GaN (P63mc), Ga-site Si at a full basal ⟨a⟩ screw dislocation, Burgers vector 1/3⟨11-20⟩, line along ⟨11-20⟩, core structure: shuffle set, in the middle of a six-membered ring, one defect per 12.7 Å of line
functional: dielectric-dependent r2SCAN hybrid on r2SCAN geometries
remark: the same calculation in r2SCAN missed its lab check in Si
defect–dislocation interaction energy at defect charge q = +1, with attraction counted as positive: 0.12 eV

H2 adsorbate on a hydroxylated monoclinic ZrO2(-111) surface with a bridging OH coverage of 4.5 per nm², coverage 0.75 per nm², intact
functional: r2SCAN+rVV10
remark: not checked against measurements
E_ads (negative for stable adsorption): -0.18 eV

(111) face of silicon whose topmost atoms each carry a single hydrogen atom, Ru atom (bonded to 4 O) of intact adsorbed RuO4, coverage 0.87 per nm²
functional: r2SCAN ΔSCF on r2SCAN+rVV10 geometries
remark: its lab check passed, but had no case like this; its calibration, in a metal, may not carry over; at best metastable, as a reacted form is lower; a bond of the surface opens; less sure, as electrons probably drifted into a level that the hole pulls down; functionals disagree widely; less sure for a transition metal in a compound
Ru 3d5/2 XPS binding energy referred to the vacuum level of the surface before adsorption and calibrated to a single measured peak: 288.56 eV

freestanding (110)-oriented tetragonal Hf0.5Zr0.5O2 (P42/nmc) thin film with a thickness of 6 cation layers, indexed on a 3.6 × 3.6 × 5.2 Å cell, Hf and Zr in alternate planes, with 1 × (O added as a peroxide) on each face per 26 Å² cell
functional: r2SCAN+rVV10
remark: the same calculation in HSE06 missed its lab check; it may have no barrier to the lower form; only metastable; the k-mesh can miss a band edge
IE from the bulk valence band edge (higher-E_vac face): 8.00 eV
ionisation energy from the bulk band edge (face with the lower vacuum level): 7.92 eV

Sn-substituted Pca2₁ HfO2, 6.25% of cation sites, stress-free, one quasi-random Hf30Sn2O64 cell, single domain, axis 1 the long one and 3 along the polarization as counted from fluorite
functional: GGA-PBEsol
remark: not checked against measurements
piezoelectric tensor component d33: -2.4 pm/V
piezoelectric tensor component d31: -4.0 pm/V
piezoelectric tensor component d32: -1.6 pm/V
piezoelectric tensor component d15: -3.5 pm/V
piezoelectric tensor component d24: 6.6 pm/V
effective piezoelectric coefficient d33,f of a clamped film along c: -4.01 pm/V

ZnMe2 adsorbed on Ru(0001), with a full layer of H in fcc hollows, coverage 0.99 per nm², intact
functional: r2SCAN+rVV10
closest nonbonded contact between adsorbate Zn and surface Ru: 3.70 Å

O vacancy binding two H atoms in amorphous In-Ga-Zn-O (In:Ga:Zn = 3:1:2)
functional: r²SCAN
remark: a learned potential made the glass; not checked against measurements
std. dev. of ΔE_r per H over sites, vacancy filled from H2 gas, charge 0 when empty and 0 when filled, Fermi level at the conduction band minimum: 0.21 eV
std. dev. of ΔE_r per H over sites, vacancy filled from H2 gas, charge +2 when empty and 0 when filled, Fermi level at the conduction band minimum: 0.21 eV

wurtzite AlN with Sc on 37.5% of the cation sites, stress-free, one quasi-random Al30Sc18N48 cell, uniform polarization reversal through the layered hexagonal structure
functional: HSE06 on r2SCAN+rVV10 geometries
computed bandgap (at the transition state): 2.9 eV

NiHCl(a) → NiCl(a) + H(a) on the Ni(111) facet
functional: optB88-vdW//rev-vdW-DF2
remark: the same calculation in rev-vdW-DF2 missed its lab check
forward barrier E_a,fwd, referenced to the adsorbed reactant: 0.26 eV

gas-phase ion-pair formation e⁻ + CH2CHO → CH2=C=O⁺ + H⁻ + e⁻, parent molecule: vinoxy radical
functional: ωB97M-V//ωB97X-D3(BJ)
remark: not checked against measurements
thermochemical reaction threshold ΔE(0 K): 10.27 eV

gas-phase bond fission of ReO3Cl yielding ReO3 + Cl
functional: B2GP-PLYP-D3(BJ)//ωB97X-D3(BJ)
remark: not checked against measurements
bond dissociation energy D_0: 4.36 eV

AlN(0001) with a 3:4 ratio of adsorbed F to top-layer Al, surface F atom (bonded to Al, and to Hf of the adsorbate; 0.2 Å below the adsorbate-free surface's top heavy atom; one of 2 alike) beside intact adsorbed HfCl4, coverage 1.00 per nm²
functional: PBEsol ΔSCF on r2SCAN+rVV10 geometries
remark: its lab check passed, but had no case like this; the slab has an unscreened polarization field; the slab's own field lowers the top's lines by roughly 0.55 eV against the substrate's; a bond of the surface opens
F 1s XPS binding energy referred to the vacuum level of the surface before adsorption and calibrated to a single measured peak: 692.36 eV

reaction 3 [AlCl3]2(g) + 1/2 [ScBr3]2(g) + 6 H2(g) → Al3Sc(s) + 3 AlBrCl2(g) + 12 HCl(g)
functional: RPBE//rev-vdW-DF2
remark: this method missed its lab check, putting depositions too far uphill
electronic energy of reaction: 14.84 eV
Δ_rG at 200 °C, p_i = 1 bar for every gas: 10.67 eV
Δ_rG at 300 °C, p_i = 1 bar for every gas: 9.83 eV
Δ_rG at 400 °C, p_i = 1 bar for every gas: 9.01 eV

a free-standing (100) film of 8 cation layers cut from rock salt (Fm-3m) MgO, 2×2 cell, with 2 HF taken up on each face per 35 Å² cell
functional: r2SCAN+rVV10
remark: not checked against measurements
mean Bader charge of the cations in cation layer 1, counted inward from the surface and averaged over the two faces: 1.69 e
mean Bader charge of the cations in cation layer 2, counted inward from the surface and averaged over the two faces: 1.67 e
mean Bader charge of the cations in cation layer 3, counted inward from the surface and averaged over the two faces: 1.67 e
mean Bader charge of the cations in cation layer 4, counted inward from the surface and averaged over the two faces: 1.67 e

perovskite phase of SrTiO3, (111) film clamped to the lattice of SrMoO3, space group Cc
functional: r2SCAN+rVV10
remark: not checked against measurements; functionals give different space groups
⟨Sr–X⟩ bond length: 2.759 Å
shortest bond distance involving strontium: 2.627 Å
Sr effective coordination number: 11.5
largest strontium shift from the ideal position: 0.10 Å
⟨Ti–X⟩ bond length: 1.952 Å
shortest bond distance involving titanium: 1.884 Å

the gas-phase dissociative ionization e⁻ + CoMe(CO) → CoMe + CO⁺ + 2 e⁻
functional: CCSD(T)//ωB97X-D3(BJ)
remark: not checked against measurements; spin-contaminated
thermochemical reaction threshold ΔE(0 K): 15.58 eV

OH-terminated amorphous HfO2 (6.7 OH nm⁻²), reaction [C2H5O]* + HfCp(NMe2)3 → NMe2* + [C2H5O]Hf(C5H5)(NMe2)2 (HfCp(NMe2)3 = (cyclopentadienyl)tris(dimethylamido)hafnium) at a full inhibitor layer of ethanol (bound by EtOH + OH* → C2H5O* + H2O; 5.9 per nm²), 1.19 nm² cell, gas at 10 Pa
functional: transition-state theory on HSE06-D3(BJ)//r2SCAN+rVV10
remark: not checked against measurements; a higher saddle may lie on the way; from a constrained structure, not a true saddle; in the adsorbed product the ligand only bridges to the surface; one patch of a glass that a learned potential made; the constraint may raise the top; with estimated vibrations
common logarithm of the net per-site reaction rate in s⁻¹ at 150 °C, competition from other reactions ignored: -38.4
common logarithm of the net per-site reaction rate in s⁻¹ at 250 °C, competition from other reactions ignored: -32.4
common logarithm of the net per-site reaction rate in s⁻¹ at 350 °C, competition from other reactions ignored: -28.4

gas-phase reaction Zr(vinyl)Cl3 → ZrCl3 + vinyl
functional: a collision-limit estimate on PBE0-D3(BJ)
remark: not checked against measurements
upper-limit estimate of log10(k_∞ / s⁻¹) at T = 200 °C: -16.9
upper-limit estimate of log10(k_∞ / s⁻¹) at T = 300 °C: -10.8
upper-limit estimate of log10(k_∞ / s⁻¹) at T = 400 °C: -6.5

amorphous HfO2/amorphous SiO2 heterostructure, Hf atom (bonded to 5 O at 1.94 to 2.19 Å and 1 F at 2.33 Å; bonded to the added F; 1.4 Å into the amorphous HfO2 from the interface) at an O vacancy with added F (charge +1; 0.1 Å into the amorphous HfO2 from the interface) in a stack
functional: HSE06 ΔSCF
remark: atoms' shifts narrowly missed their lab check; one small model of the interface; the frozen core made Hf's shifts 21% too large in test molecules
Hf 4f CLS vs. the same atom with the defect absent: 0.54 eV

hydroxylated α-Al2O3(0001) with 15.3 bridging OH/nm², reaction O-AlMe(OiPr)* + H2O → O-Al(OH)(OiPr)* + CH4 (co-reactant's ligand exchange; following O-H* + AlMe2(OiPr) → O-AlMe(OiPr)* + CH4; the grafted Al is bonded to one O and one OH of the surface), 1.37 nm² cell
functional: transition-state theory on HSE06-D3(BJ)//r2SCAN+rVV10
remark: r2SCAN+rVV10 missed its lab check on barriers
log10 of the rate in s⁻¹ per unoccupied site for gas-phase reactant at 1 Torr crossing the barrier at 100 °C: 1.3
log10 of the rate in s⁻¹ per unoccupied site for gas-phase reactant at 1 Torr crossing the barrier at 200 °C: 1.4
log10 of the rate in s⁻¹ per unoccupied site for gas-phase reactant at 1 Torr crossing the barrier at 300 °C: 1.4
log10 of the rate in s⁻¹ per unoccupied site for gas-phase reactant at 1 Torr crossing the barrier at 400 °C: 1.5
common logarithm of the rate constant in s⁻¹ for the adsorbed reactant to cross the barrier at 100 °C: 2.6
common logarithm of the rate constant in s⁻¹ for the adsorbed reactant to cross the barrier at 200 °C: 4.7

gas-phase dissociative ionization e⁻ + W(NMe2) → W + NMe2⁺ + 2 e⁻
functional: PBE0-D3(BJ)//ωB97X-D3(BJ)
remark: not checked against measurements; includes a large, rough spin-orbit shift; a ground state's spin is unsure; the ion is taken intact, though it has a lower isomer
thermochemical reaction threshold ΔE(0 K): 11.82 eV

dissociative ionization of gaseous Ag(PF3) to Ag + PF3⁺ + 2 e⁻ by electron impact
functional: ωB97M-V//ωB97X-D3(BJ)
remark: not checked against measurements
thermochemical reaction threshold ΔE(0 K): 11.44 eV

Ge–Si oxidation reaction between HO2⁻ and the Ge(SiH3)2F–SiH3 molecular cluster model of SiGe in aqueous solution, 3 further explicit waters, etchant at 1 mol/L, multistep oxidation
functional: PBE0-D3(BJ)/SMD//B3LYP-D4
remark: this method missed its lab check
free energy of the pre-reaction complex with respect to the isolated reactants at 25 °C: 13.0 kJ mol⁻¹
G(INT1) − G(separated reactants) at 25 °C with the bond intact: -8.4 kJ mol⁻¹
ΔG_TS2 relative to the free reactants (Ge-Si breaking, T = 25 °C): 13.0 kJ mol⁻¹
G_IM2 − ΣG(isolated reactants) at 25 °C (bond-cleaved intermediate with the vacated site unoccupied): -6.7 kJ mol⁻¹
Gibbs energy of the third transition state relative to the separated reactants (Ge-O forms and O-O breaks, 25 °C): 21.6 kJ/mol
Gibbs free energy of the product complex relative to the separated reactants at 25 °C: -431.5 kJ mol⁻¹

amorphous In-Ga-Zn oxide (In:Ga:Zn = 1:3:2), O atom (bonded to 2 Ga and 1 Zn; 2.59 Å from the defect) at an O vacancy holding one H (charge +1; as H on metal; the missing O was bonded to 3 Ga; nearest metals Ga at 1.7 Å, Ga at 2.0 Å, Ga at 2.2 Å, Ga at 3.5 Å and Ga at 3.5 Å)
functional: HSE06 on r2SCAN geometries
remark: such values missed their lab check; a learned potential made the glass
¹⁷O quadrupole coupling C_Q (eQV_zz/h): 6.14 MHz